With r²SCAN+rVV10, we obtain for cubic barium difluoride a D_calc of 4.97 g/cc and a cohesion energy of 5.56 eV/atom. In the lab, it shows a density of 4.89 g/cm³ (fluorite, single crystal) and a cohesive energy of 5.297 eV per atom.